Computed values

- cubic CsPbCl3 in Pm-3m: r2SCAN+rVV10 change of the mean refractive index with pressure 33.31 10⁻³ per GPa, largest stress-optic coefficient 47.3 per TPa, largest acousto-optic figure of merit for longitudinal sound 49.95 10⁻¹⁵ s³/kg, largest Brillouin figure n⁷p²/ρv 877.9 10⁻⁹ m² s/kg